Simulation summary

compound	space group	system	functional	remark	result	observed
hafnium niobium silicide Hf2NbSi	P4/mmm	-	rSCAN	-	enthalpy of formation -0.37 eV atom⁻¹	-
AlNiP	P-6m2	on the lattice of MgNiP	GAM	-	average DOS within approximately ±0.2 eV of the Fermi level 0.429 states/eV per atom; average Fermi velocity 7.382 10⁵ m/s; largest local magnetic moment (spin contribution) 0.000 μ_B	-
intermetallic VFe3	Pm-3m	+0.5% [111] uniaxial strain	DFT-PBEsol	doubtful	mean atomic volume 10.8 A^3/atom	-
ordered Cd0.6Zn0.4Se0.2S0.2Te0.6	Cm	-	TM	-	electron band mass 0.09 m_e	-
intermetallic TiFe4Pd	F-43m	lattice fixed to that of ZrFe4Pd	DFT-r2SCAN	doubtful	average DOS within approximately ±0.2 eV of the Fermi level 0.805 states/eV per atom; spin polarization P close to the Fermi level -70.84 %; largest local magnetic moment (spin contribution) 2.803 μ_B	-
zinc hafnium oxide Zn6HfO8	Fm-3m	-	DFT-PBEsol	doubtful	static dielectric constant κ 27.4	-
CaAg2SiS3Se	P1	-	r²SCAN+SOC	-	calculated Eg 0.85 eV	-
rock-salt InN	Fm-3m	-0.8% biaxial strain in the (110) plane	DFT-HSE06	-	calculated Eg 1.12 eV	unstrained InN (P63mc): band gap 0.7 eV (approximate)